Calculated properties

## γ-molybdenum monocarbide (P-6m2, #187), +3% biaxial strain in the (10-10) plane
MS2 results
mean density of states in a window of roughly ±0.2 eV centred on E_F: 0.213 states/eV per atom
average Fermi velocity: 5.214 10⁵ m/s
energy difference ΔE with respect to the unstrained lattice: 43.79 meV/atom
average in-plane stress (σ_xx + σ_yy)/2 (tensile > 0): 21.78 GPa

## Ti4Al3 (P6/mmm, #191)
DFT-PBEsol results
C33: 235.9 GPa
C44: 90.40 GPa
ν_VRH: 0.185
speed of sound (longitudinal, polycrystalline): 7.886 km s⁻¹
transverse wave speed c_T in a polycrystalline solid: 4.903 km s⁻¹
Debye temperature (elastic): 639.9 K

## WC-type niobium(III) nitride (P-6m2, #187)
AM05 results
mean density of states in a window of roughly ±0.4 eV centred on E_F: 0.157 states/eV per atom

## ScIn2S4 (Imma)
r²SCAN+SOC results
formation energy per atom: -1.20 eV per atom